First-principles data

WC gives the iron oxide FeO (I-4m2) (at 6 GPa) a net moment of 0.00 μB/atom.

MACE-MPA-0 (machine-learned potential) gives Li2Na2OTe (R-3m) (remark: without LO-TO splitting) a top optical phonon of 424 cm-1.